First-principles data

BaNiAs in Cmce / DFT-PBEsol / calculated minimum direct energy gap 0.09 eV
AcS in Fm$\bar{3}$m / DFT-r2SCAN / average surface energy of the equilibrium crystal shape 0.63 J/m^2 / flatness of the Wulff polyhedron 1 / elongation of the crystal's equilibrium form 1 / 5 nm particle formation energy -2.133 eV/atom